Simulation summary

formula & space group & system & functional & remark & work function φ [eV] & measured \\
\hline
ZrN(10-10) surface & P6_3/mmc & t_film = 11.1 Å & PBE & - & 3.42 & ZrN (Fm-3m): work function 3.9 eV \\
NaMnSb(100) surface & P4/nmm & t_film = 8.7 Å & PBEsol & not the ground state & 3.38 & - \\
AuCu2Sn(100) surface & Ama2 & t_film = 8.7 Å & PBE & - & 4.52 & - \\
C40 CrSi2(0001) surface & - & t_film = 6.3 Å & rSCAN & - & 4.24 & CrSi2 (P6222): work function 3.9 eV (approximate mid-value of reported values) \\
TaSn2S3Se3 & Cm & two-dimensional crystal, 1-layer & LDA & doubtful & 5.60 & - \\
Hf & - & film, in (10-10) orientation,, with a thickness of about 11 Å & PBE & - & 3.87 & - \\
HfNCl & - & V substituting for Hf in a sheet, 1 in 8 & LDA & doubtful & 5.57 & - \\
fcc Ni(111) surface & - & t_film = 9.9 Å & PBEsol & - & 5.26 & work function 5.35 eV (fcc, single crystal, (111) face, photoemission) \\
Rh2S3(0001) surface & R-3c & t_film = 5.3 Å & PBE & - & 5.02 & - \\
MnZn(110) surface & Pm-3m & t_film = 8.3 Å & WC & - & 4.72 & - \\
CaMn2P2 & P-3m1 & (11-20) surface, 3.7 Å film & PBE & - & 3.37 & - \\
Ni2SSe(11-20) surface & P-6m2 & t_film = 5.3 Å & PBEsol & - & 5.04 & - \\